DFT results

Compound & Symmetry & Functional & Mean atomic volume [Å³/atom] \\
\hline
ZnSiBi2 & R3m, No. 160 & GGA-PBE & 31.9 \\
HfZrO4 & P2_1/m, No. 11 & GGA-PBE & 11.4 \\